{"compound": "a single Co adatom on monolayer 1T-ZrS2", "method": "PBEsol", "remark": "the same calculation in r2SCAN+rVV10 missed its lab check on barriers", "hopping diffusion barrier in the easiest direction [eV]": 1.264}
{"compound": "monoclinic (P21/c) ZrO2 with Al on 3.12% of the cation sites and H on 1.56% of the anion sites", "system": "stress-free, one quasi-random Zr31AlO63H cell", "method": "r2SCAN+rVV10", "remark": "not checked against measurements", "Hill bulk modulus [GPa]": 177, "Hill shear modulus [GPa]": 86}
{"compound": "h-boron nitride", "space_group": "P6_3/mmc", "system": "oxygen on the nitrogen site paired with oxygen on the nitrogen site, q = -1, C1, experimental lattice constants", "method": "RPBE", "mean distance from O to 2 B neighbours (for the defect's O with the shorter distance to its nearest B) [Å]": 1.386, "mean distance from O to 2 B neighbours (for the defect's O with the longer distance to its nearest B) [Å]": 1.423}
{"compound": "SiH2I2 adsorbed on Si-terminated TaSi2(10-12) precovered with 7.9 Br per nm²", "system": "1.53 nm² cell", "method": "optB88-vdW//rev-vdW-DF2", "remark": "the same calculation in rev-vdW-DF2 missed its lab check on clean surfaces; the surface itself rearranges; an adsorbed state may be short-lived; it may split as it lands; the layer has a lower arrangement that the search missed; may include a further rebuilding of the surface; it binds differently on the clean surface", "change in adsorption energy from the clean surface (positive if weaker) [eV]": 0.56}
{"compound": "ordered AlSb0.75As0.25", "space_group": "P-43m", "system": "hafnium on the aluminum site, ordered phase of the alloy", "method": "r2SCAN+rVV10 with HSE06 band edges", "remark": "a further charge may be stable; this method missed its lab check", "highest stable charge [e]": 1, "lowest stable charge [e]": 0.00}
{"compound": "sapphire (aluminium oxide)", "system": "lanthanum on the aluminum site paired with interstitial oxygen, charge +1, spin 1/2, about C1 symmetry, nucleus: O with 4 Al at 1.86 to 2.02 Å, 2.34 Å from the atom with the most spin", "method": "DD-PBE0 on HSE06 geometries", "isotropic ¹⁷O hyperfine coupling a [MHz]": -21.8, "axial ¹⁷O hyperfine coupling b (A∥ = a + 2b) [MHz]": -14.5, "quadrupole coupling eQVzz/h of ¹⁷O [MHz]": 2.06, "net spin on the atom (in its Voronoi cell) [electrons]": 0.080}
{"compound": "moly disilicide", "space_group": "I4/mmm", "system": "iridium diffusing by the vacancy mechanism, substitutional on the Mo site, paired with a Mo vacancy, chemical potentials limited by the elemental phases or spontaneous vacancy formation, competing compounds neglected", "method": "optB86b-vdW on r2SCAN geometries", "remark": "the same calculation in r2SCAN missed its lab check; may not be converged with the cell's size; an upper bound; diffusion in real samples may be far faster", "activation energy of diffusion with equilibrium vacancies (Mo-rich) [eV]": 9.13, "activation energy of diffusion with equilibrium vacancies (Si-rich) [eV]": 7.75}
{"compound": "GaN", "space_group": "P63mc", "system": "recoiling Ga atom, wurtzite structure, bonded to 4 N, 192-atom cell at 0 K, kicked about 3° off the line of one of its bonds, towards that neighbour, 3° from pointing at a bonded neighbour, 108° from the c axis, on a line that passes 0.1 Å from the N atom 1.9 Å ahead, one trajectory after a recoil of 27.1 eV", "method": "PBEsol on r2SCAN geometries", "remark": "not checked against measurements", "potential energy over the perfect crystal's (at the trajectory's highest frame) [eV]": 21.05}
{"compound": "a-HfO2 with 6.7 F/nm²", "system": "etch step *HfF4 + HCl(g) → *HfF4-Cl + H (on 1 O), where Cl is shared with Hf (HCl splitting its H-Cl bond), seven-coordinate hafnium site, initial bond distances 1.96, 2.03, 2.03 Å to oxygen and 2.16, 2.18, 2.25, 2.43 Å to fluorine, 1.19 nm² cell", "method": "RPBE//r2SCAN+rVV10", "remark": "not checked against measurements; a barrierless path may exist; a higher saddle may lie on the way; one patch of a glass that a learned potential made; one site of one small amorphous model; the saddle covers only a later part of the step; the saddle may be that of another motion; the surface is metastable, as it has a lower form", "activation barrier (from the adsorbed state) [eV]": 0.17, "transition-state energy (relative to the separated reactants) [eV]": -0.01}
{"compound": "a-InGaZnO (In:Ga:Zn = 10:1:1)", "system": "O atom (of a hydroxyl; neighbours In at 2.20 Å (which has 4 O), Zn at 2.30 Å (5 O), In at 2.37 Å (6 O); H at 0.976 Å; 0.98 Å from the defect) at interstitial H (charge -1; as a hydroxyl; nearest metals Ga at 2.7 Å, Zn at 2.7 Å, In at 2.8 Å, In at 3.0 Å and In at 3.2 Å)", "method": "r2SCAN", "remark": "not checked against measurements; a learned potential made the glass; it may ionize in a larger cell; metals trap two of the electrons, and in HSE06 such forms are almost never as stable as charge +1; includes a lasting rearrangement of the glass; without the cell's charged background, about 0.2 eV higher per unit of positive charge; with the core hole its sign may differ", "initial-state O 1s binding-energy shift (relative to its element's mean in the defect-free film) [eV]": 0.37, "initial-state O 1s binding-energy shift (relative to the same atom without the defect) [eV]": 0.57}
{"compound": "metallic rhodium", "space_group": "Fm-3m", "system": "[1-10] step on the (110) surface, vicinal (5 5 -1), 9.4 Å terraces, step height 1 ML, no reconstruction, avg. over Rh sites with CN = 7 for r_cut = 3.20 Å", "method": "PBEsol", "outward displacement from the bulk site (normal to the vicinal surface) [Å]": -0.12, "mean change in its bond lengths from the bulk [%]": -2.0, "centre of its occupied d states (relative to the Fermi level) [eV]": -2.37}
{"compound": "bare anatase TiO2(101)", "system": "O atom (bonded to C, and to Ti of the surface; one of 2 alike) of intact adsorbed Mo(CO)6, coverage 0.86 per nm²", "method": "PBEsol ΔSCF on r2SCAN+rVV10 geometries", "remark": "not checked against measurements", "core-level O 1s binding-energy shift (relative to O bonded to C in gaseous hexacarbonylmolybdenum) [eV]": -0.41}